First-principles data

FeMnNiPd in Pmmm by PBE -> volume 13.2 Å³/atom